DFT results

Q: What does r²SCAN molecular dynamics give for the recoil ejection of Cl from the surface of Si(100)-(2×1):H surface (initially one H per dimer atom) with HCl added at a coverage of 1.7 nm⁻² (T = 0 K, cell area A = 1.18 nm², E$_{recoil}$ = 4.899 eV, outward and ⊥ surface, outermost Cl bound to 1 surface Si, single trajectory)?
A: The force pulling the Cl back (at 10.28 fs) is 2.58 eV/Å, the force pulling the Cl back (at 22.79 fs) is 2.27 eV/Å, the force pulling the Cl back (at 38.19 fs) is 1.75 eV/Å, the force pulling the Cl back (at 55.79 fs) is 0.99 eV/Å, the force pulling the Cl back (at 79.99 fs) is 0.38 eV/Å and the force pulling the Cl back (at 108.59 fs) is 0.19 eV/Å.

Q: What does r²SCAN molecular dynamics give for the recoil ejection of Cl from the surface of initially bare Cu(100), then modified (added Cl: 1.0 per nm²) (kick along the outward normal to the Cl atom, which has 4 Cl-Cu bonds to the surface and is outermost, 1.01 nm² cell at 0 K, one trajectory after a recoil of 3.771 eV) (remark: the fragment may still share charge with the slab where its flight was stopped)?
A: The force pulling the Cl back (at 13.21 fs) is 1.48 eV/Å, the force pulling the Cl back (at 24.46 fs) is 1.57 eV/Å, the force pulling the Cl back (at 40.16 fs) is 1.31 eV/Å, the force pulling the Cl back (at 55.75 fs) is 0.92 eV/Å and the force pulling the Cl back (at 77.96 fs) is 0.44 eV/Å.